DFT results

adsorbed cyclo-C(CCH)CHCHCHCH on the (110) surface of molybdenum by rev-vdW-DF2 (remark: this method missed its lab check) -> ΔE_f [CH₄(g)/H₂(g) reference] 5.11 eV
AlN (space group P6₃mc), ordered alloy with Ga on 1 of 6 Al sites, wurtzite structure, neutral Al5GaN6 cell of symmetry P31m, in shear on (10-10) along [-12-10], other stresses relaxed by r2SCAN -> interatomic distance of the most elongated Al-N neighbor pair at 17.5% applied shear strain 1.933 angstrom, interatomic distance of the most elongated Al-N neighbor pair at 21% applied shear strain 1.939 angstrom, interatomic distance of the most elongated Al-N neighbor pair at 24.5% applied shear strain 1.943 angstrom, interatomic distance of the most elongated Al-N neighbor pair at 26.2% applied shear strain 1.945 angstrom, interatomic distance of the most elongated Al-N neighbor pair at 28% applied shear strain 1.946 angstrom
inward diffusion of H at the Si-terminated CoSi2(111) surface, the most weakly bound atom of an adsorbed layer of 10.1 H atoms/nm² (5 per cell), with the others left on the surface, from its most stable site on the surface to that up to 2.58 Å deep by rev-vdW-DF2 (remark: not checked against measurements; the thin clean slab is slightly more stable with its upper planes slid; rough, as the saddle is mainly a motion of other atoms; the saddle leads to a state with another adatom moved) -> zero-point energy correction to the barrier -0.04 eV, frequency factor at 300 °C 8.8e+12 s⁻¹
gaseous Pt(CO)2(SMe2), name: dicarbonyl(dimethyl sulfide)platinum by ωB97M-V without VV10//ωB97X-D3(BJ) -> magnitude of the dipole moment 4.91 D